{"compound": "CdInPS", "space_group": "R3m, #160", "system": "conduction-band electrons", "method": "r²SCAN with spin–orbit coupling", "Seebeck coefficient at 300 K and a carrier concentration of 1e+18 cm⁻³ [uV/K]": -221, "Seebeck coefficient at 300 K and a carrier concentration of 1e+19 cm⁻³ [uV/K]": -76, "Seebeck coefficient at 300 K and a carrier concentration of 1e+20 cm⁻³ [uV/K]": -22}
{"compound": "magnesium orthostannate", "space_group": "P4₁22, #91", "system": "p-type conduction", "method": "r²SCAN with spin–orbit coupling", "Seebeck coefficient at 300 K and a carrier concentration of 1e+18 cm⁻³ [uV/K]": 687, "Seebeck coefficient at 300 K and a carrier concentration of 1e+19 cm⁻³ [uV/K]": 489, "Seebeck coefficient at 300 K and a carrier concentration of 1e+20 cm⁻³ [uV/K]": 293, "Seebeck coefficient at 300 K and a carrier concentration of 1e+21 cm⁻³ [uV/K]": 118}
{"compound": "Zn3BeS4", "space_group": "R3m", "system": "holes", "method": "HSE06 with spin–orbit coupling", "Seebeck coefficient at 300 K and a carrier concentration of 1e+18 cm⁻³ [uV/K]": 528, "Seebeck coefficient at 300 K and a carrier concentration of 1e+19 cm⁻³ [uV/K]": 334, "Seebeck coefficient at 300 K and a carrier concentration of 1e+20 cm⁻³ [uV/K]": 158, "Seebeck coefficient at 300 K and a carrier concentration of 1e+21 cm⁻³ [uV/K]": 51}
{"compound": "eulytite-type BGO", "system": "p-type conduction", "method": "r²SCAN with spin–orbit coupling", "Seebeck coefficient at 300 K and a carrier concentration of 1e+18 cm⁻³ [uV/K]": 662, "Seebeck coefficient at 300 K and a carrier concentration of 1e+19 cm⁻³ [uV/K]": 464, "Seebeck coefficient at 300 K and a carrier concentration of 1e+20 cm⁻³ [uV/K]": 270, "Seebeck coefficient at 300 K and a carrier concentration of 1e+21 cm⁻³ [uV/K]": 99}
{"compound": "Mg₂ZnO₃", "space_group": "P3̄m1, #164", "system": "p-type conduction", "method": "HSE06 with spin–orbit coupling", "Seebeck coefficient at 300 K and a carrier concentration of 1e+18 cm⁻³ [uV/K]": 678, "Seebeck coefficient at 300 K and a carrier concentration of 1e+19 cm⁻³ [uV/K]": 480, "Seebeck coefficient at 300 K and a carrier concentration of 1e+20 cm⁻³ [uV/K]": 285, "Seebeck coefficient at 300 K and a carrier concentration of 1e+21 cm⁻³ [uV/K]": 122}
{"compound": "Te2SO7", "space_group": "Pmn21", "system": "electrons", "method": "HSE06 with spin–orbit coupling", "Seebeck coefficient at 300 K and a carrier concentration of 1e+18 cm⁻³ [uV/K]": -588, "Seebeck coefficient at 300 K and a carrier concentration of 1e+19 cm⁻³ [uV/K]": -391, "Seebeck coefficient at 300 K and a carrier concentration of 1e+20 cm⁻³ [uV/K]": -209, "Seebeck coefficient at 300 K and a carrier concentration of 1e+21 cm⁻³ [uV/K]": -85}
{"compound": "RuSbAs", "space_group": "Pmn2₁, #31", "system": "conduction-band electrons", "method": "HSE06 with spin–orbit coupling", "Seebeck coefficient at 300 K and a carrier concentration of 1e+18 cm⁻³ [uV/K]": -478, "Seebeck coefficient at 300 K and a carrier concentration of 1e+19 cm⁻³ [uV/K]": -288, "Seebeck coefficient at 300 K and a carrier concentration of 1e+20 cm⁻³ [uV/K]": -132, "Seebeck coefficient at 300 K and a carrier concentration of 1e+21 cm⁻³ [uV/K]": -36}
{"compound": "ordered AgTe₀.₅S₀.₅", "space_group": "Cmc2₁, #36", "system": "conduction-band electrons", "method": "HSE06 with spin–orbit coupling", "Seebeck coefficient at 300 K and a carrier concentration of 1e+18 cm⁻³ [uV/K]": -30, "Seebeck coefficient at 300 K and a carrier concentration of 1e+19 cm⁻³ [uV/K]": -36, "Seebeck coefficient at 300 K and a carrier concentration of 1e+20 cm⁻³ [uV/K]": -61, "Seebeck coefficient at 300 K and a carrier concentration of 1e+21 cm⁻³ [uV/K]": -23}